## Al on Ga's site near the interface of amorphous Al2O3 on amorphous InGaZnO4, 2.6 Å into the amorphous InGaZnO4 from interface 2
HSE results
remark: one site in one model; shallow levels aren't counted
lowest-formation-energy charge state across the whole amorphous InGaZnO4 band gap: 0.00 e

## regular Ga atom (as a self-trapping site) near the interface of amorphous SiO2 on amorphous InGaZnO4, a-InGaZnO4 side, 2.0 Å from interface 1, site with 4 O nearest neighbors
r²SCAN results
remark: one site in one model; shallow levels aren't counted
lowest-formation-energy charge state across the whole amorphous InGaZnO4 band gap: 0.00 e